{"compound": "HfFeIrGa", "space_group": "F-43m", "system": "Os substituting for Ir, 1 in 8", "method": "PBEsol", "DOS within ~0.4 eV of EF [states/eV per atom]": 0.573}
{"compound": "ordered GaTe₀.₅S₀.₅", "system": "tin dopant on a gallium site (Sn_Ga) (next to 1 Ga and 3 Te) in a sheet, 1 in 18", "method": "HSEsol", "remark": "doubtful", "total magnetization of the cell [μ_B]": 1}
{"compound": "orthorhombic BaCu₂S₂", "method": "HSE06", "E_form [eV atom⁻¹]": -1.15}
{"compound": "MgPd₃Au₃", "space_group": "P6₃/m, no. 176", "system": "(101̄0) surface plane, 12.8 Å film", "method": "WC", "DOS within ~0.2 eV of EF [states/eV per atom]": 0.289}